Calculated properties

| crystal | space group | functional | remark | energy of mixing from BeSe and BeS in the F-43m structure [meV/atom] |
|---|---|---|---|---|
| ordered BeSe0.75S0.25 | P-43m, cubic | PBE+D4 | doubtful: it includes the strain energy of another functional's geometry | 11.05 |